Computed values

compound & space group & theory & volume [Å³ per atom] \\
\hline
TiCo6Al5 & Cmmm & DFT-r2SCAN & 12 \\